Calculated properties

At the PET-OMat-S (machine-learned potential) level, La2PdPtGe2N2 [P-4m2] (+1.6% uniaxial strain along [110]) shows a volume of 18.0 Å^3/atom.
According to r2SCAN meta-GGA, InAl2As2Sb [Cm] has a volume of 26.7 Å^3/atom.